aqueous reaction in which H2O2 combined with HCl oxidizes the silicon–silicon bond of Si(SiH3)F2-SiH3 (a molecular model of silicon), stepwise oxidation mechanism, with 3 additional explicit waters, etchant as a preformed complex at 1 M
functional: r²SCAN-D4/SMD//B3LYP-D4
remark: this method missed its lab check; the change with temperature is unreliable
log10 of the reaction rate per bond in 1/s from the Eyring equation at 80 °C with the preassociated etchant complex at 1 M: 5.0

the gas-phase dissociation AlBr3(C2H4) → AlBr3 + C2H4
functional: PBE0-D3(BJ)//ωB97X-D3(BJ)
remark: not checked against measurements
dissociation energy at 0 K: 0.58 eV

vacancy-compensated Co-doped Hf0.5Zr0.5O2 (monoclinic, P21/c) with 6.25% Co on cation sites and 3.12% vacancies on O sites, fully relaxed, single Hf15Zr15Co2O62 SQS
functional: r²SCAN+rVV10
ECN(O): 3.4
mean O bond length: 2.127 Å

uncovered (-111) face of HfO2 in the monoclinic phase, one impact of a neutral 25 eV H atom, incident along the normal, aimed at a point 0.1 Å from the highest Hf atom, on a line that passes 1.69 Å from O at the top and 0.10 Å from Hf 0.9 Å below the top, slab at 0 K
functional: RPBE molecular dynamics
remark: not checked against measurements; one trajectory, not a mean
reflected H kinetic energy: 24.46 eV
reflected H energy as a percentage of its incident energy: 97.8 %